compound, symmetry, method, energy of formation [eV per atom]
YNiP, P-6m2, DFT-r2SCAN, -1.3
Sc4SnTe3, I4/mmm, r2SCAN+rVV10, -1.2
Ca5Pt2Au, I4/mcm, DFT-r2SCAN, -0.8
PtGeSe3, C2/m, r2SCAN+rVV10, -0.3
Sc4IrZn3, P4/mmm, DFT-r2SCAN, -0.6
Ba6As3P, P21/c, r2SCAN+rVV10, -1.3
Pd2TiTe3, P21/m, r2SCAN+rVV10, -0.6
Ta3CoGa2C, Fd-3m, DFT-r2SCAN, -0.5